DFT results

PBEsol run on monoclinic Ir5Au (P2/m) finished: optical reflectance for 589 nm light = 76.58 %, refractive index at 589 nm = 2.641, refractive index at 193 nm = 1.077
PBEsol run on HfCoNi3Ga3 (I212121) finished: optical reflectance for 589 nm light = 47.93 %, refractive index at 589 nm = 3.346, extinction coefficient at 589 nm = 2.610, refractive index at 193 nm = 1.683, extinction coefficient at 193 nm = 2.280
PBEsol run on monoclinic In5CP3N (Cm) finished: optical reflectance for 589 nm light = 43.91 %, refractive index at 589 nm = 3.938, extinction coefficient at 589 nm = 1.924, refractive index at 193 nm = 1.384, extinction coefficient at 193 nm = 2.002
PBEsol run on AlB2-type YB2 (P6/mmm), Ta substituting for Y, 1 in 8 finished: optical reflectance for 589 nm light = 36.77 %, refractive index at 589 nm = 2.958, extinction coefficient at 589 nm = 1.746, refractive index at 193 nm = 2.377, extinction coefficient at 193 nm = 1.686